Calculated properties

## hydroxylated monoclinic HfO2(-111), with 2.3 terminal OH and 2.3 bridging OH per nm², surface Hf atom (bonded to 6 O and H; 1.6 Å below the adsorbate-free surface's top heavy atom; one of 2 alike) beside intact adsorbed BH3, coverage 0.76 per nm²
PBEsol ΔSCF on r2SCAN+rVV10 geometries results
remark: its lab check passed, but had no case like this; less sure for a transition metal in a compound
Hf 4f7/2 CLS relative to the substrate component: 0.23 eV